Calculations on Ge substituting for Fe in Cs4Fe2O5 (space group C2/c) (1 in 8) with HSE06 (remark: not the ground state) yield a theoretical gap between filled and empty levels of 1.394 eV, a net spin moment of the cell of 34 μB and a largest spin moment on one atom of 3.865 μB.
With vdW-DF2, we obtain for Pt<sub>2</sub>RuZr<sub>6</sub>Si<sub>6</sub> (space group Immm) (remark: doubtful: it includes the strain energy of another functional's geometry) a formation energy of -0.68 eV/atom.
Experiment gives ZnTe (F-43m) a formation enthalpy of -120 kJ/mol (zincblende (B3), 298 K). With vdW-DF3-opt1, we obtain for zinc-blende ZnTe a formation energy of -0.43 eV/atom.
With PBEsol, we obtain for the (11-20) facet of BiSnAuPd (space group P3m1) (6.4 Å slab) a surface energy of 0.83 J/m2.
With r2SCAN+SOC, we obtain for the (110) surface of Ca5RhPd4 (space group P4/mmm) (7.4 Å film) (remark: doubtful: it includes the strain energy of another functional's geometry) a surface energy of 0.92 J/m2.
Calculations on a freestanding sheet of TaZrHfS<sub>6</sub> (space group P312) (N = 2 layers) with TM yield a density of states within about 0.2 eV of the Fermi level of 0.416 states/eV per atom.
Calculations on an Au atom occupying a Cu lattice site (Au<sub>Cu</sub>) in CuI<sub>2</sub>O<sub>6</sub> (space group P2<sub>1</sub>) (1 out of 4) with r2SCAN yield a lattice constant a of 5.723 Å, a lattice constant b of 5.072 Å, a lattice constant c of 9.466 Å, a mean distance from the doped site to its 4 nearest neighbours of 2.131 Å and a change in volume per atom of 2.974 %.
With r2SCAN, we obtain for the (100) facet of Ba<sub>4</sub>As<sub>2</sub>O (space group I4mm) (5.1 Å slab) a surface energy of 0.39 J/m2.
With r2SCAN, we obtain for the (101) surface of Sc2HfIn3 (space group P4/mmm) (6.1 Å film) a mean distance to the nearest neighbour of 2.998 Å, a distance between the film's outermost nuclei of 5.188 Å and a shortest distance between two atoms of 2.961 Å.
With SG4, we obtain for the (010) surface of CdHg2S2Se (space group Cmc21) (10.9 Å film) an electron affinity of 4.70 eV.
With HSE06, we obtain for a (110)-oriented film of CuPdSr<sub>2</sub>As<sub>4</sub> (slab thickness of about 8 Å, surface indexed in the ordered cell) a density of states within about 0.2 eV of the Fermi level of 0.335 states/eV per atom.
Calculations on a Li atom occupying an Au lattice site (Li<sub>Au</sub>) in Au<sub>2</sub>MgSrGe<sub>2</sub> (space group C2/m) (1 out of 8) with PBEsol (remark: doubtful) yield a density of states within about 0.4 eV of the Fermi level of 0.392 states/eV per atom.
With PBEsol, we obtain for CuCo<sub>2</sub>Nb (space group Fm-3m) an elastic constant C44 of 133.5 GPa and a Poisson's ratio (Hill average) of 0.386.
Calculations on the (100) facet of InPdZr<sub>6</sub> (space group I4/mmm) (4.4 Å slab) with r2SCAN yield a surface energy of 1.48 J/m2.
With MS0, we obtain for the (010) surface of NbCoAl (space group Pnma) (7.7 Å film) a density of states within about 0.2 eV of the Fermi level of 0.677 states/eV per atom.
With HSE06, we obtain for a neutral In-on-Zr antisite in Zr4Au3In (space group P4/mmm) (32-atom cell) a density of states within about 0.4 eV of the Fermi level of 0.742 states/eV per atom.